DFT results

S at the Σ17 (410)[001] symmetric tilt grain boundary in fcc Cu, one solute atom per 0.79 nm² | r²SCAN (remark: not checked against measurements) | E(solute at its as-cleaved free-surface site) − E(solute on a substitutional site in bulk Cu) -2.71 eV